Calculated properties

Compound & Space group & System & Theory & Remark & Result \\
\hline
Cu4ZnAl & C2/m & -0.75% biaxial strain in the (100) plane & DFT (r2SCAN) & doubtful: it relaxed to a cell whose proportions differ from the given one's by over 8%; without LO-TO splitting & maximum zone-center phonon frequency (no LO-TO splitting) 318 1/cm \\
Ni3 W1 & Pm$\bar{3}$n & - & PET-OMat-S (machine-learned potential) & - & bulk modulus B$_0$ 242 GPa \\
InGa5P3Sb3 & P3m1 & - & r²SCAN+SOC & - & mean atomic volume 25 Å³/atom \\
Ag2 Ba1 S2 Se2 Sn1 & C2 & - & TM & - & calculated bandgap 0.3 eV \\